Q: What does DFT (PBE) give for Cd<sub>3</sub>Zn<sub>3</sub>STe<sub>5</sub> (Cm, #8)?
A: The electron effective mass is 0.09 electron masses.

Q: What does DFT (PBEsol) give for Y<sub>2</sub>Sc<sub>2</sub>AlN<sub>5</sub> (Cm, #8) (-3.6% uniaxial strain along [100])?
A: The electron effective mass is 0.26 electron masses.